Sr2CdMoO6 (I4/m)
functional: DFT (PBEsol)
lowest optical phonon at the zone centre (negative if imaginary): -88.06 cm⁻¹
mean electronic relative permittivity: 5.255
long-wavelength refractive index (mean over directions): 2.292
birefringence (extraordinary less ordinary index): -0.001

RaAu2Cl6 (Immm)
functional: DFT (r2SCAN)
lowest optical phonon at the zone centre (negative if imaginary): 10.23 cm⁻¹

Ge3Si2 (R-3m), +1.5% biaxial strain in the (0001) plane
functional: Tersoff (force field)
lowest optical phonon at the zone centre (negative if imaginary): 67.60 cm⁻¹

ε-TiO, -2.4% biaxial strain in the (10-10) plane, other dimensions held
functional: DFT (r2SCAN)
lowest optical phonon at the zone centre (negative if imaginary): 264.6 cm⁻¹

Sc2AlN3 (P-3m1)
functional: DFT (PBEsol)
lowest optical phonon at the zone centre (negative if imaginary): 187.1 cm⁻¹
mean lattice thermal conductivity at 300 K: 24.60 W/(m K)
lattice thermal conductivity across the c axis at 300 K: 25.10 W/(m K)
lattice thermal conductivity along the c axis at 300 K: 23.58 W/(m K)
mean lattice thermal conductivity at 300 K with a single isotope of each element: 24.60 W/(m K)

GaAlBP3 (P3m1)
functional: MACE-MPA-0 (machine-learned potential)
lowest optical phonon at the zone centre (negative if imaginary): 82.95 cm⁻¹

RbKMgH4 (I4mm), at 15 GPa
functional: PBEsol+D4
lowest optical phonon at the zone centre (negative if imaginary): 118.8 cm⁻¹
mean electronic relative permittivity: 3.740
long-wavelength refractive index (mean over directions): 1.934
birefringence (extraordinary less ordinary index): -0.018

TiFe5 (F-43m), at 5 GPa
functional: DFT (PBEsol)
lowest optical phonon at the zone centre (negative if imaginary): 164.8 cm⁻¹

Ba2AgAuSb2 (Pc), -0.5% uniaxial strain along [100]
functional: DFT (r2SCAN)
lowest optical phonon at the zone centre (negative if imaginary): 44.05 cm⁻¹

Au2CdSiSe4 (I-42m)
functional: PET-OMAD-S (machine-learned potential)
lowest optical phonon at the zone centre (negative if imaginary): -25.88 cm⁻¹

NiAg5 (Cmmm), +1.5% biaxial strain in the (001) plane, other dimensions held
functional: DFT (r2SCAN)
lowest optical phonon at the zone centre (negative if imaginary): 83.15 cm⁻¹

CaPdF6 (Fm-3m), +3% biaxial strain in the (111) plane
functional: DFT (r2SCAN)
lowest optical phonon at the zone centre (negative if imaginary): -43.33 cm⁻¹
mean electronic relative permittivity: 2.246
long-wavelength refractive index (mean over directions): 1.498
birefringence (extraordinary less ordinary index): -0.014